thortveitite-type In₂Si₂O₇, external pressure of 3 GPa / r²SCAN / CBM effective mass: 0.38 m_0